DFT results

formula & system & functional & remark & Zn effective coordination number & mean interatomic distance from Zn to its bonded neighbors [angstrom] & Hf effective coordination number & mean interatomic distance from Hf to its bonded neighbors [angstrom] & Zr effective coordination number & mean interatomic distance from Zr to its bonded neighbors [angstrom] \\
\hline
tetragonal (P42/nmc) Hf$_{0.5}$Zr$_{0.5}$O$_2$:Zn with Zn at a cation-site fraction of 3.12% and compensating V_O at an O-site fraction of 1.56% & epitaxially strained to the (111) plane of the polar phase at +2% biaxial strain, in its own lowest-energy orientation, single Zr$_{16}$Hf$_{15}$ZnO$_{63}$ SQS & r²SCAN+rVV10 & the tetragonal cell is distorted, and is tetragonal only on average & 3.6 & 1.967 & 6.5 & 2.127 & 6.4 & 2.144 \\